Computed values

compound	symmetry	system	method	remark	result
fluorinated α-Al<sub>2</sub>O<sub>3</sub>(1-102) slab with a terminal F density of 8.2 nm⁻² and a bridging F density of 8.2 nm⁻²	-	etch step *AlF + *O + HCl(g) → *AlF-Cl + *O-H (HCl splitting its H-Cl bond), at a site with one Al that starts bonded to O at 1.83, O at 1.85, O at 1.88, O at 1.94, O at 2.00 and F at 1.93 Å, 1.22 nm² cell	rev-vdW-DF2//r2SCAN+rVV10	not checked against measurements; the surface is metastable, as it has a lower form	E<sub>ads</sub> = E(surface + reactant) − E(surface) − E(reactant) -0.28 eV
V_N + F near the SiO<sub>2</sub>/GaN(1-100) interface	-	at a depth of 0.5 Å in the GaN from interface 1	HISS	one site in one model; not checked against measurements	energy gain on capture of a neutral F atom from vacuum (Fermi level at the GaN conduction-band minimum, positive if exothermic) 4.92 eV
4H-SiC	-	P-H pair (P<sub>Si</sub>–H<sub>i</sub>), h configuration on the Si sublattice, M(q = +1) = 1 μ_B, M(q = 0) = 0 μ_B, with the q = +1 state metastable	DFT (r2SCAN)	one charge is never the lowest (negative U); such barriers missed their lab check, and real ones can be far lower	classical e⁻ capture barrier (CCD curve crossing, q<sub>initial</sub> = +1) 1.89 eV; E<sub>b</sub>,p (classical, CC diagram, q = 0 before capture) 0.07 eV
clean Mo(110)	-	Cl atom (bonded to W, and to Mo of the surface; one of 2 alike) of intact adsorbed WCl5, 0.89 nm⁻² coverage	PBEsol ΔSCF on r2SCAN+rVV10 geometries	its lab check passed, but had no case like this; at best metastable, as a reacted form is lower	Cl 2p3/2 BE (vs. E<sub>F</sub>, one-point calibration to experiment) 198.86 eV
α-quartz SiO<sub>2</sub>	P3<sub>2</sub>21	Mg-Li pair (Mg<sub>Si</sub>–Li<sub>i</sub>), charge +1, spin 1, about C2 symmetry, nucleus: Mg with 4 O at 1.87 to 1.96 Å and 1 Li at 2.58 Å, part of the defect, 1.96 Å from the atom with the most spin	PBEsol on HSE06 geometries	the ground state is unsure; the isotropic part lacks core polarization	A<sub>iso</sub>(²⁵Mg) 3.06 MHz; ²⁵Mg axial hyperfine parameter b (A∥ = a + 2b) -0.09 MHz
monolayer α-In<sub>2</sub>Se<sub>3</sub>-type GaInTe<sub>3</sub> whose planes run Te, Ga, Te, In, Te from the bottom	-	geometry optimized from a polar guess, CN 4 metal at the bottom and CN 6 metal at the top	r2SCAN+rVV10	not checked against measurements	distance from 4-fold coordinated gallium to the nearest tellurium atom 2.54 Å; maximum Ga-Te distance for Ga with 4 neighbors 2.71 Å; distance from 6-fold coordinated indium to the nearest tellurium atom 2.87 Å; maximum In-Te distance for In with 6 neighbors 3.05 Å
the reaction ScCp2Cl* → Sc(cyclo[CCHCHCHCH])CpCl* + H* on Al/Sc-terminated Al3Sc(111) precovered with 6.9 Cl per nm²	-	2.03 nm² cell	r2SCAN+rVV10//rev-vdW-DF2	the same calculation in rev-vdW-DF2 missed its lab check on clean surfaces' barriers	coverage-induced shift of the transition-state energy from its clean-surface value, both relative to the gas phase 0.71 eV
alpha-Ga<sub>2</sub>O<sub>3</sub>	R-3c	Mn interstitial defect	DD-RSH-CAM	a lower state may be missing; a charge may not be stable; the carriers may be the host's own; a further charge may be stable; this method missed its lab check	maximum stable charge state, q<sub>max</sub> 7 e
reaction Co(acac)3* → Co(CH3C(O)CHC(CH2)O)(acac)2* + H* on Si-terminated CoSi2(111) precovered with 2.0 acac per nm²	-	1.49 nm² cell, acac: acetylacetonate	harmonic transition-state theory on RPBE//rev-vdW-DF2	may be too fast, as any rise to the separated fragments isn't counted	log10(s<sub>r</sub>) at 300 °C, with s<sub>r</sub> the reactive sticking coefficient without blocking by the layer -28.9
amorphous In-Ga-O with In:Ga = 1:2	-	O atom (of those within 4 Å) whose 1s level changes most at an O vacancy (charge 0)	DFT (r2SCAN)	such values missed their lab check; a learned potential made the glass; some sites may ionize in a larger cell; some sites include a lasting rearrangement of the glass	mean abs(C_Q) of ¹⁷O bonded to 2 In and 2 Ga (3 sites) 2.52 MHz; mean abs(C_Q) of ¹⁷O bonded to 1 In and 2 Ga (14 sites) 5.01 MHz
PtAl	P213	free-standing 0.73 nm thick (100) film, 6 atomic layers, both faces Al/Pt-terminated and cut 0.92 Å above the next Al/Pt layer, with 4.2 H atoms/nm² adsorbed in an ordered layer on the top face, 300 K, current along the more conductive in-plane <100> axis	RPBE on rescaled r2SCAN geometries	not checked against measurements	ballistic Landauer conductance per unit width at μ − E<sub>F</sub> = -0.2 eV 5.14 G₀/nm; ballistic Landauer conductance per unit width at μ − E<sub>F</sub> = -0.1 eV 4.41 G₀/nm; ballistic Landauer conductance per unit width at μ − E<sub>F</sub> = +0.1 eV 3.62 G₀/nm; ballistic Landauer conductance per unit width at μ − E<sub>F</sub> = +0.2 eV 3.42 G₀/nm
AlN	-	Mg-Sc pair (Mg<sub>Al</sub>–Sc<sub>Al</sub>), charge 0, spin 1/2, about Cs symmetry, nucleus: N with 2 Al at 1.84 Å, 1 Mg at 1.99 Å and 1 Sc at 2.05 Å, 3.22 Å from the atom with the most spin	PBEsol on HSE06 geometries	-	isotropic part of the nitrogen-14 hyperfine tensor 2.02 MHz; nitrogen-14 anisotropic hyperfine parameter (A∥ − a)/2 4.27 MHz; quadrupolar coupling constant C<sub>Q</sub> for nitrogen-14 -0.51 MHz; Voronoi spin population of the atom 0.089 electrons